First-principles data

At the r²SCAN+rVV10 level, the band of the antisymmetric deformation of CH3 bonded to Si (6 modes per cell) at the reacting site before the step O-SiMe3* + AlCl3 → O-AlCl2* + SiMe3Cl (earlier: SiMe3(NMe2) binds at O-H and loses NMe2 as HNMe2) on α-cristobalite SiO2(101) with 4.9 single silanols per nm² (1.6 nm² cell) (remark: not checked against measurements) shows an infrared intensity (per cell, field normal to the surface) of 10 km/mol.